Calculated properties

crystal  space group  case  method  work function Φ [eV]
TbTh3 intermetallic  Pm-3m, No. 221  (110) surface plane  r2SCAN  3.1
niobium gallium carbide (Nb5GaC2)  Immm, No. 71  (103) surface plane  r2SCAN  4.6
scandium titanium oxide (ScTi2O5)  C2/c, No. 15  (10-1) surface plane  r2SCAN  4.1
NaCdBi intermetallic  Pnma, No. 62  (112) surface plane  r2SCAN+rVV10  3.9
bismuth gallium oxide (Bi2GaO5)  C2/c, No. 15  (001) surface plane  r2SCAN  5.6
nickel zinc silicide (Ni14ZnSi)  I4/mmm, No. 139  (111) surface plane  r2SCAN  4.9
CaGa4 intermetallic  I4/mmm, No. 139  (100) surface plane  r2SCAN  4.0
hafnium palladium silicide (HfPdSi)  Pnma, No. 62  (210) surface plane  r2SCAN  4.4
OsIrAl2 intermetallic  Fm-3m, No. 225  (110) surface plane  r2SCAN  5.0
Co2N  P4/mmm  (110) surface  r2SCAN  5.0
SrPd2Bi2  P21/m  (11-2) surface  r2SCAN+rVV10  4.0
zirconium nitride (Zr8N5)  C2/m, No. 12  (31-1) surface plane  r2SCAN  2.9